First-principles data

* sapphire (aluminium oxide), C replacing Al paired with Ge replacing Al, charge -1, spin 1/2, about C3 symmetry, nucleus: Ge with 3 O at 1.89 Å and 1 C at 1.91 Å, part of the defect and with the most spin: DD-PBE0 on HSE06 geometries (remark: this charge is never the stable one) germanium-73 quadrupole coupling constant (QCC) 132 MHz, N↑ − N↓ in the atom's Voronoi cell 0.467 electrons
* cubic yttrium(III) oxide, Ge replacing Y paired with Zr replacing Y, charge +1, spin 1/2, on the Y site with 6 O at a mean 2.28 Å and the Y site with 6 O at a mean 2.28 Å, about C1 symmetry, nucleus: Ge with 3 O at 1.84 to 1.90 Å, part of the defect and with the most spin: DD-PBE0 on HSE06 geometries (remark: this charge is never the stable one) germanium-73 quadrupole coupling constant (QCC) -18.5 MHz, N↑ − N↓ in the atom's Voronoi cell 0.482 electrons
* rutile germanium oxide (P42/mnm), Al replacing Ge paired with an O-site vacancy, charge 0, spin 1/2, about C2v symmetry, nucleus: Ge with 5 O at 1.83 to 1.90 Å, with the most spin, mean of 2 alike: DD-PBE0 on HSE06 geometries (remark: this charge is never the stable one) germanium-73 quadrupole coupling constant (QCC) 19.5 MHz, N↑ − N↓ in the atom's Voronoi cell 0.233 electrons